Crystal, Symmetry, System, Theory, Remark, Result
alpha-quartz SiO2, No. 154, "(C_Si + Na_i) complex, q = 0, S = 1/2, approximately C1 symmetry", DD-PBE0 on HSE06 geometries, -, N↑ − N↓ summed over all C atoms 0.69 electrons; N↑ − N↓ summed over all Na atoms 0.00 electrons; N↑ − N↓ summed over all O atoms 0.28 electrons; N↑ − N↓ summed over all Si atoms 0.03 electrons
cubic diamond (C), -, "Hg_C center, charge 0, spin 1, approx. C2v", r2SCAN on HSE06 geometries, -, N↑ − N↓ summed over all C atoms 1.73 electrons; N↑ − N↓ summed over all Hg atoms 0.27 electrons
4H-SiC, -, "(F_C + Mg_Si) complex, 4H polytype, C(h) and Si(k) sites, q = 0, S = 1/2, ~C1", r2SCAN on HSE06 geometries, this charge is never the stable one, N↑ − N↓ summed over all C atoms 0.22 electrons; N↑ − N↓ summed over all F atoms 0.11 electrons; N↑ − N↓ summed over all Mg atoms 0.03 electrons; N↑ − N↓ summed over all Si atoms 0.64 electrons
monoclinic HfO2, No. 14, "(C_O + Li_i) complex, q = 0, S = 1/2, 4-fold coordinated O site with a mean Hf–O distance of 2.20 Å, approximate C1 symmetry", HSE06, -, N↑ − N↓ summed over all C atoms 0.70 electrons; N↑ − N↓ summed over all Hf atoms 0.12 electrons; N↑ − N↓ summed over all Li atoms 0.00 electrons; N↑ − N↓ summed over all O atoms 0.19 electrons
beta-Ga2O3, C2/m, "C on O's site next to Cl on O's site, charge 0, spin 1/2, on the O site with 3 Ga at a mean 1.91 Å and the O site with 4 Ga at a mean 2.01 Å, about Cs symmetry", r2SCAN on HSE06 geometries, this charge is never the stable one, N↑ − N↓ summed over all C atoms 0.66 electrons; N↑ − N↓ summed over all Cl atoms 0.01 electrons; N↑ − N↓ summed over all Ga atoms 0.10 electrons; N↑ − N↓ summed over all O atoms 0.23 electrons